| Crystal | Symmetry | Case | Functional | Result |
|---|---|---|---|---|
| trigonal Al2In4N3As3 | No. 156 | pressurized to 1.5 GPa | r2SCAN meta-GGA | mean density of states in a window of roughly ±0.4 eV centred on EF 0.100 states/eV per atom |
| tetragonal iron cobalt aluminum carbide Fe2CoAlC | No. 123 | pressurized to 3 GPa | DFT-LDA | magnetic moment 0.08 μ_B/atom |
| rhombohedral palladium mercury fluoride PdHgF6 | No. 148 | - | r2SCAN meta-GGA | bulk elastic modulus 37 GPa |
| cubic CaLaIn4 intermetallic | No. 216 | - | mBEEF | mean density of states in a window of roughly ±0.2 eV centred on EF 0.658 states/eV per atom |
| rhombohedral magnesium lanthanum chromium oxide MgLa2CrO6 | No. 148 | - | PBEsol+DMFT | largest long-lived d-shell local moment in the paramagnetic state 1.940 μ_B; max. d-shell μ_inst 2.282 μ_B |
| hexagonal ScSeF | No. 186 | - | PET-MAD-S 1.6 (machine-learned potential) | elastic stiffness c44 43.61 GPa; ν (Hill average) 0.260; longitudinal acoustic velocity (polycrystalline average) 5.607 km/s; isotropic aggregate VS 3.193 km/s; Debye temperature (elastic) 405.2 K |
| trigonal ZnPb5SeTe5 | No. 156 | - | GGA-PBEsol | E_form -0.33 eV atom⁻¹ |
| trigonal barium nickel zinc silicide Ba2NiZn3Si2 | No. 156 | - | MACE-MPA-0 (machine-learned potential) | Voigt–Reuss–Hill shear modulus 25.59 GPa; modulus of elasticity (Hill average) 65.51 GPa; elastic stiffness c11 104.6 GPa; elastic stiffness c12 45.48 GPa; elastic stiffness c13 25.41 GPa; elastic stiffness c33 65.02 GPa |